formula & space group & system & functional & result \\
\hline
orthorhombic HfTaNi4Si4 & No. 65 & - & r2SCAN & electronic density of states near the Fermi level (within about 0.4 eV) 0.520 states/eV per atom; largest normal-mode wavenumber at the simulation cell's Brillouin-zone center 545.0 cm^-1; alloy formation enthalpy from the I4/mmm parent compounds HfNi2Si2 and TaNi2Si2 6.914 meV/atom \\
orthorhombic Ti2MoNi & No. 65 & - & r2SCAN & electronic density of states near the Fermi level (within about 0.4 eV) 0.875 states/eV per atom \\
trigonal SnMo3S2Se6 & No. 156 & - & HSE06+D3(BJ) & electronic density of states near the Fermi level (within about 0.4 eV) 0.145 states/eV per atom \\
trigonal BaSi2 & P-3m1 & - & LDA & electronic density of states near the Fermi level (within about 0.4 eV) 0.355 states/eV per atom \\
trigonal Ti5HfN6 & No. 164 & - & PBEsol & electronic density of states near the Fermi level (within about 0.4 eV) 0.382 states/eV per atom \\
La2ScInN & P4/mmm & - & PBEsol & electronic density of states near the Fermi level (within about 0.4 eV) 0.765 states/eV per atom; largest normal-mode wavenumber at the simulation cell's Brillouin-zone center 380.0 cm^-1 \\
rhombohedral ordered Ge0.5Si5.5C & No. 160 & -1.6% uniaxial strain along [0001] & OFR2 & electronic density of states near the Fermi level (within about 0.4 eV) 0.087 states/eV per atom \\
orthorhombic MgSn3O4 & No. 63 & on the lattice of MgZn3O4 & rev-vdW-DF2 & electronic density of states near the Fermi level (within about 0.4 eV) 0.213 states/eV per atom \\
SnGe7C4 & P3m1 & +1% uniaxial strain along [11-20] & HSE06 & electronic density of states near the Fermi level (within about 0.4 eV) 0.111 states/eV per atom; strain-induced change in total energy 0.850 meV/atom; stress along the uniaxial loading direction (positive for tension) 1.681 GPa \\
cubic SrLaFe2O6 & No. 225 & - & LDA & electronic density of states near the Fermi level (within about 0.4 eV) 0.400 states/eV per atom; degree of spin polarisation around E_F -55.73 %; maximum site-projected spin moment 2.609 μ_B \\
tetragonal Fe4CoSn & No. 123 & - & r2SCAN & electronic density of states near the Fermi level (within about 0.4 eV) 0.652 states/eV per atom; degree of spin polarisation around E_F -50.25 %; largest normal-mode wavenumber at the simulation cell's Brillouin-zone center 280.7 cm^-1; maximum site-projected spin moment 2.962 μ_B \\
cubic SrPd4Ag & No. 216 & - & HSE06 & electronic density of states near the Fermi level (within about 0.4 eV) 0.450 states/eV per atom \\
Mo3CP2 & R32 & - & SCAN & electronic density of states near the Fermi level (within about 0.4 eV) 0.418 states/eV per atom; alloy formation enthalpy from the P-6m2 parent compounds MoP and MoC 185.3 meV/atom \\
orthorhombic VNi2 & No. 63 & - & r2SCAN+rVV10 & electronic density of states near the Fermi level (within about 0.4 eV) 0.779 states/eV per atom; degree of spin polarisation around E_F 4.42 %; maximum site-projected spin moment 0.501 μ_B \\
orthorhombic Ti3Ta2NbMo3Al3 & No. 35 & - & TPSS & electronic density of states near the Fermi level (within about 0.4 eV) 0.569 states/eV per atom \\
tetragonal ordered Ta1.75Nb0.25Mo & No. 139 & - & BEEF-vdW & electronic density of states near the Fermi level (within about 0.4 eV) 0.979 states/eV per atom; alloy formation enthalpy from the P4/mmm parent compounds Ta2Mo and Nb2Mo 4.685 meV/atom \\